Simulation summary

Calculations on a substrate-free layer, 1.19 nm thick, parallel to the (0001) plane of hexagonal Co (P6₃/mmc) (thickness: 6 atomic layers, adsorbate: Cl (ordered, top side only), coverage: 9.6 atoms/nm²) with DFT-PBEsol (remark: not checked against measurements; the adsorbed atoms are so close that they probably repel and overlap) yield an adsorption energy per Cl atom relative to ½ Cl₂ (negative = bound, no ZPE) of -1.15 eV.